scalar-relativistic r2SCAN run on an isolated pair of neutral Se and Ta atoms, lowest electronic state found finished: energy of the next electron configuration found above the lowest (1.3 Å apart) = 0.82 eV, energy of the next electron configuration found above the lowest (1.4 Å apart) = 0.11 eV, energy of the next electron configuration found above the lowest (1.5 Å apart) = 0.07 eV, energy of the next electron configuration found above the lowest (1.6 Å apart) = 0.16 eV, energy of the next electron configuration found above the lowest (1.8 Å apart) = 0.15 eV, energy of the next electron configuration found above the lowest (2 Å apart) = 0.11 eV
harmonic transition-state theory on RPBE//rev-vdW-DF2 run on *CCCHCHCHO → *CHCHCHCC + *O over Cu(111) finished: log10 of the forward rate constant in s⁻¹ (200 °C) = -7.8, log10 of the forward rate constant in s⁻¹ (300 °C) = -4.3, log10 of the forward rate constant in s⁻¹ (400 °C) = -1.9, log10 of the backward rate constant in s⁻¹ (300 °C, per site at unit coverages) = 4.8
r2SCAN-D4//ωB97X-D3(BJ) run on gas-phase dissociative ionization e⁻ + ZrMe → Zr + CH3⁺ + 2 e⁻ (remark: not checked against measurements; a ground state's spin is unsure; an atom's spin-orbit lowering may be too small) finished: thermochemical threshold energy at 0 K = 12.80 eV
ωB97M-V without VV10//ωB97X-D3(BJ) run on gaseous C2H5Br, name: bromoethane finished: dipole moment = 2.07 D, mean static electronic polarizability = 7.38 Å³
r2SCAN run on molybdenum (Mo) [Im-3m], Cl interstitial (Cl_i), a further low-energy defect structure, 6 Mo adjacent to the Cl atom, which lies 1.58 Å from the closest ideal Mo site finished: shortest Cl-Mo distance = 2.14 Å
HSE06 on r2SCAN geometries run on amorphous InGaZnO4 with a low mass density of 5.53 g cm⁻³, O atom (bonded to 1 In and 2 Ga; to 2 In and 2 Ga without the defect; 3.96 Å from the defect) at interstitial H (charge -1; as H on metal; nearest metals Zn at 1.7 Å, Ga at 1.8 Å, Zn at 2.2 Å, Ga at 2.9 Å and Ga at 3.1 Å) (remark: such values missed their lab check; a learned potential made the glass; usually not the lowest form at this charge) finished: quadrupole coupling C_Q of ¹⁷O = 4.79 MHz
r2SCAN with semicore states run on amorphous phase of In-Ga-Zn-O with 1:3:2 cation stoichiometry, O atom (bonded to 1 In, 1 Ga and 2 Zn at 1.94 to 2.18 Å), quenched, defect-free, sample ID 2 (remark: such values missed their lab check; a learned potential made the glass) finished: quadrupole coupling C_Q of ¹⁷O = -1.38 MHz
r2SCAN+rVV10 run on rutile TiO2 with 1 La for Ti and 1 F for O in 16 formula units, lowest arrangement found, stress-free, space group Cm (remark: not checked against measurements; the rutile cell is partly reconstructed; the rutile cell can't hold a distortion that may lower it) finished: share of O in the valence band edge = 0.98, share of Ti in the conduction band edge = 0.96
rev-vdW-DF2//r2SCAN+rVV10 run on α-cristobalite SiO2(101) with 4.9 Q3 silanols (single Si-OH) per nm², reaction O-AlMe(OiPr)* + O → O-Al(OiPr)(CH2)* + OH (hydrogen abstraction by a radical; following O-H* + AlMe2(OiPr) → O-AlMe(OiPr)* + CH4; the grafted Al is bonded to one O and one OH of the surface), 1.63 nm² simulation cell (remark: not checked against measurements; a lower path may exist) finished: activation barrier (from the adsorbed state) = 0.00 eV, transition-state energy (relative to the separated reactants) = -0.20 eV, reverse barrier (from the adsorbed products) = 0.26 eV, overall barrier (largest rise from any state to a later one, desorption included) = 0.26 eV
ωB97M-V/SMD//B3LYP-D4 run on aqueous oxidation of the Ge-H bond of GeH(GeH3)2-H (a cluster model of germanium) by H2O2 with F⁻, one-step oxidation mechanism, with 3 additional explicit waters, etchant as a preformed complex at 1 M (remark: this method missed its lab check) finished: electronic energy of the reactant complex relative to the separated reactants = -24.9 kJ/mol, electronic energy of the product complex relative to the separated reactants = -392.3 kJ/mol
HSE06 on r2SCAN+rVV10 geometries run on o-ZrO2 (Pca21) with Ge on 12.5% of cation sites in a clustered arrangement, unstressed, Zr28Ge4O64 simulation cell, polarization switching of 32 f.u. along the lowest unconstrained path identified (remark: not checked against measurements) finished: switching barrier = 5.3 meV per formula unit
ωB97M-V//ωB97X-D3(BJ) run on ionizing electron–GeH(OH)2 collision producing GeH(OH) + OH⁺ + 2e in the gas phase (remark: not checked against measurements) finished: thermochemical threshold energy at 0 K = 15.65 eV